compound & space group & system & method & result & experiment \\
\hline
LiHS & #26 & - & SevenNet-0 (machine-learned potential) & total energy with respect to the Pcca structure -0.320 meV per atom & - \\
2H-SnS$_{2}$ & #164 & -2.4% isotropic strain within the (0001) plane & GW (G0W0 from PBE) & calculated E$_{g}$ 2.17 eV & unstrained SnS2 (hexagonal, P-3m1): band gap 2.3 eV \\